Formula & Symmetry & System & Functional & Remark & Result \\
\hline
cubic LaScAl4 & F-43m & - & r2SCAN meta-GGA & - & density of states within about 0.4 eV of the Fermi energy 0.566 states/eV per atom \\
cubic Ca3InO & Pm-3m & sodium at the calcium position, x_Na = 4.17% & TASK & - & density of states within about 0.4 eV of the Fermi energy 0.479 states/eV per atom \\
orthorhombic Cd3ZnSTe3 & Amm2 & - & PET-OMat-S+D3(BJ) (machine-learned potential) & - & atomic volume 30.5 Å³/atom \\
orthorhombic Zr3AlN & Cmcm & tantalum at the zirconium position (14-fold site), site fraction 1/18 & r2SCAN meta-GGA & - & lattice parameter along the a axis 3.363 Å; unit-cell edge length b 11.53 Å; c 8.916 Å; average bond length at the dopant site (2 nearest neighbors) 2.221 Å; relative change in volume per atom -1.154 % \\
tetragonal Pt5PdCu4 & P4/mmm & (110) slab, 3.9 Å thick & r2SCAN meta-GGA & - & surface formation energy 2.07 J m-2 \\
InAu2SbBi2 & - & (11-20)-oriented film, roughly 9 angstroms thick, using the ordered phase's crystallographic axes, outermost indium atoms replaced by tin & SG4 & - & density of states within about 0.2 eV of the Fermi energy 0.460 states/eV per atom \\
trigonal TaWSe3Te & P3m1 & neutral tellurium-on-tungsten antisite defect (next to 6 Se), 36-site supercell & r²SCAN+rVV10 & doubtful: the cells may differ in a second way, such as a distortion that only some of them made, so their differences needn't come from the stated change & density of states within about 0.4 eV of the Fermi energy 0.398 states/eV per atom \\
tetragonal CaNi2Ga2 & I4/mmm & (100) slab, 8.1 Å thick & r2SCAN meta-GGA & - & density of states within about 0.2 eV of the Fermi energy 0.558 states/eV per atom \\
orthorhombic SrAg2AlSe4 & I222 & - & DFT (PBEsol) & - & lattice parameter along the a axis 6.973 Å; unit-cell edge length b 7.022 Å; c 7.776 Å; mass density 5.637 g/cc; mean distance to the closest neighbouring atom 2.538 Å; average bond length from Ag to its 5 closest atoms 2.698 Å \\
orthorhombic InAlS3 & Cmc2_1 & - & MN12-SX & - & calculated band gap 2.47 eV \\
Ni4Cu4AlIn5 & Amm2 & - & PET-OMat-S (machine-learned potential) & - & formation energy -0.05 eV per atom \\
rhombohedral Ba3NiO4 & R-3c & silicon at the oxygen position (next to 1 Ni), x_Si = 6.25% & HSE06 hybrid DFT & - & lattice parameter along the a axis 7.942 Å; c 16.91 Å; mean nearest-neighbor distance dNN of the dopant site 2.059 Å; relative change in volume per atom 4.309 % \\
rhombohedral BaCu2In & R-3m & (11-20) slab, 9.0 Å thick & rev-vdW-DF2 & doubtful: it includes the strain energy of another functional's geometry & surface formation energy 0.83 J m-2 \\
tetragonal LiSr2AgO4 & P4/mmm & neutral strontium vacancy, 32-site supercell & DFT-LDA & doubtful: the moment doesn't fit the electron count, so bands are partly filled on this k-mesh & total magnetic moment per cell 1.765 Bohr magnetons; maximum site-projected spin moment 0.076 Bohr magnetons \\
tetragonal RuPdGa2 & P4/mmm & (110) slab, 8.6 Å thick & r2SCAN meta-GGA & - & calculated band gap 0.00 eV \\
orthorhombic Al2PAs & Pca2_1 & (100) slab, 10.2 Å thick & r2SCAN meta-GGA & - & conduction band minimum below the vacuum level 4.10 eV \\
tetragonal YInV2O8 & I-4m2 & (100) slab, 10.5 Å thick & TM & - & valence band maximum below the vacuum level 7.33 eV \\
tetragonal LaTi2Rh2 & I4/mmm & (100) slab, 8.5 Å thick & HSE06 hybrid DFT & - & work function Φ 3.39 eV \\
tetragonal Ca3Cu & P4/mmm & - & r2SCAN meta-GGA & - & lattice parameter along the a axis 3.651 Å; c 9.554 Å \\
tetragonal SrZrPt2 & P4/mmm & (110) slab, 12.0 Å thick & DFT (PBEsol) & - & work function Φ 3.04 eV \\
PuRh3 & Pm-3m & Sn substituting for Rh, 1 in 24 & PET-OMat-S (machine-learned potential) & - & substitution energy E_sub -0.59 eV \\
tetragonal Cs2MgI4 & I4/mmm & (100) slab, 8.7 Å thick & HSE03 & - & calculated minimum direct band gap 3.558 eV \\
Ta5Nb2C7 & R-3m & - & DFT (PBEsol) & - & formation energy -0.67 eV per atom \\
monoclinic Sn2Ge3Te5 & Cm & (010) slab, 8.5 Å thick & r2SCAN meta-GGA & doubtful: it includes the strain energy of another functional's geometry & surface formation energy 0.21 J m-2 \\